Simulation summary

Calculations on Mg$_2$Ir$_2$Al(1 0 0) surface (Immm) (7.8 Å film) with HSE12s yield a vacuum work function of 4.21 eV.
With PBEsol, we obtain for Ta$_2$NiGe(0 1 0) surface (P2$_1$/m) (5.4 Å film) a vacuum work function of 4.31 eV.
Calculations on Mn$_3$Co$_3$Si$_2$(11$\bar{2}$0) surface (R3m) (7.9 Å film) with LDA yield a vacuum work function of 4.30 eV.
With PBEsol, we obtain for BaMnN$_3$(1 0 0) surface (Cmcm) (4.2 Å film) a vacuum work function of 2.37 eV.
With optB88-vdW, we obtain for Ta$_2$W(10$\bar{1}$1) surface (P$\bar{3}$m1) (9.2 Å film) a vacuum work function of 3.69 eV.
With MGGAC, we obtain for WPt$_2$Ni(1 0 0) surface (I4/mmm) (9.5 Å film) a vacuum work function of 5.36 eV.
Calculations on a free-standing 2D crystal of CoO$_2$ with r2SCAN+rVV10 yield a vacuum work function of 8.01 eV.
Calculations on TiNb(1 1 0) surface (P4/mmm) (14.5 Å film) with SOGGA yield a vacuum work function of 4.73 eV.
With r²SCAN, we obtain for a (001) film of LaRuSn (about 10 Å thick (on the ordered crystal's own axes)) a vacuum work function of 2.78 eV.
With PBEsol, we obtain for BaIr$_2$In$_5$(1 0 0) surface (Immm) (4.3 Å film) a vacuum work function of 3.25 eV.
With PBEsol, we obtain for MgLaIrSi$_2$(1 0 0) surface (I$\bar{4}$m2) (6.2 Å film) a vacuum work function of 3.77 eV.
With optPBE-vdW, we obtain for La$_3$RhAg$_2$In$_3$(10$\bar{1}$0) surface (P$\bar{6}$2m) (19.5 Å film) a vacuum work function of 3.00 eV.